Compound & Space group & Case & Functional & Result \\
\hline
Ca₃Ir₂Zn₃(001) slab & Cmcm & 22.2-Å-thick slab & DFT-r2SCAN & work function φ 3.8 eV \\
Y₂Au₃Al₄Sn & P4̄m2 & neutral Al vacancy (VAl) (site 1 of 3), 40-site supercell & DFT (LDA) & density of electronic states g(E) within roughly 0.4 eV on either side of the Fermi level 0.389 states/eV per atom \\
rubidium hexatitanate & C2/m & neutral Ti vacancy (VTi) (site 2 of 3), 42-site supercell & r²SCAN+D3(BJ) & total spin moment per cell 4 μ_B; highest spin magnetic moment among all atomic sites 1.382 μ_B \\
Y₄SnC₂Bi & P6̄m2 & - & DFT-r2SCAN & density of electronic states g(E) within roughly 0.2 eV on either side of the Fermi level 0.332 states/eV per atom \\
BaRhPdSb2 & P4/nmm & (100) surface, 4.7 Å film & DFT-r2SCAN & work function φ 3.3 eV \\
InGa₂AlSb₄ & I4̄ & neutral antisite Sb on the Al sublattice (SbAl), 32-atom supercell, referenced to the pure elements & DFT-PBEsol & energy of formation 1.6 eV \\
Mn7As4 & P-6m2 & - & PET-OMat-S (machine-learned potential) & C44 41.93 GPa; ω_max(Γ) of the simulation cell 319.1 cm^-1; Poisson's ratio (Voigt–Reuss–Hill average) 0.335; aggregate compressional wave velocity VP 4.651 km/s; vt (polycrystal) 2.317 km/s; Debye temperature (elastic) 321.1 K \\
Mg4Sb2N & I4/mmm & - & DFT-r2SCAN & unit cell dimension a 4.304 Å; lattice parameter c 14.58 Å; mass density 4.362 g/cm^3; mean NN distance 2.369 Å; average distance from Sb to its 9 nearest neighbors 3.053 Å \\